Calculated properties

InGaZnO4 (amorphous), O atom (bonded to 2 In and 2 Ga; 3.59 Å from the defect) at interstitial H (charge -1; as a hydroxyl; nearest metals Ga at 2.5 Å, In at 2.6 Å, Zn at 2.8 Å, Zn at 2.9 Å and In at 3.1 Å) | r²SCAN (remark: not checked against measurements; a learned potential made the glass; it may ionize in a larger cell; metals trap two of the electrons, and in HSE06 such forms are almost never as stable as charge +1; without the cell's charged background, about 0.2 eV higher per unit of positive charge; with the core hole its sign may differ) | initial-state O 1s binding-energy shift (relative to its element's mean in the defect-free film): 0.15 eV | initial-state O 1s binding-energy shift (relative to the same atom without the defect): 0.00 eV